Calculated properties

rVV10 gives rhombohedral ferric bromide in No. 148 (+1.2% biaxial strain in the (0001) plane) a computed smallest direct gap of 0.423 eV. DFT-PBEsol gives monoclinic AlB2N2Sb in No. 8 a formation energy of -0.47 eV per atom. DFT-PBEsol predicts that HfTi4N5 in R-3m (-1% biaxial strain in the (0001) plane) has a lattice constant a of 2.995 Å, a lattice constant c of 37.14 Å, a density of 7.598 g/cm³, a mean distance to the nearest neighbour of 2.118 Å, a shortest distance from Ti to its first shell of neighbours of 2.105 Å and a longest distance from Ti to its first shell of neighbours of 2.119 Å. RPBE predicts that trigonal carborundum in No. 156 (+3% uniaxial strain along [0001], other dimensions held) has an electron effective mass of 0.36 electron masses. Experiment gives unstrained SiC (α, P63mc) an electron mass of 0.62 m_e (weighted average over directions). DFT-PBEsol predicts that marcasite-type iron diphosphide has a formation energy of -0.68 eV per atom. When it is measured, the formation enthalpy is -42 kcal/mol, or -0.607 eV/atom (298 K). DFT-r2SCAN predicts that CoPtNi in P3m1 has a magnetic moment of 0.96 μB per atom. DFT-PBEsol gives rhombohedral TiSiC2 in No. 160 (+0.8% uniaxial strain along [0001]) a volume of 11.6 Å³ per atom. DFT-PBEsol predicts that ZrTiCu2 in P4mm (+0.5% biaxial strain in the (001) plane) has a lattice constant a of 4.411 Å, a lattice constant c of 9.524 Å, a density of 7.155 g/cm³, a mean distance to the nearest neighbour of 2.667 Å, a shortest distance from Cu to its first shell of neighbours of 2.586 Å and a longest distance from Cu to its first shell of neighbours of 3.203 Å.